First-principles data

| Compound | System | Theory | Remark | Change in s-orbital occupation in the atomic sphere relative to the same atom in the defect-free structure |
|---|---|---|---|---|
| amorphous InGaZnO4 of low density (4.75 g/cm³) | In atom (with a share of the trapped electrons; neighbours O at 2.06, 2.08 and 2.15 Å; nearest metal In at 2.77 Å; 2.06 Å from the defect) at an O vacancy holding one H (charge -1; as H on metal; the missing O was bonded to 2 In and 1 Zn; nearest metals In at 2.1 Å, In at 2.1 Å, Zn at 2.2 Å, Zn at 2.7 Å and Zn at 3.6 Å) | DFT-r2SCAN | a learned potential made the glass; metals trap two of the electrons, and in HSE06 such forms are almost never as stable as charge +1 | 0.07 |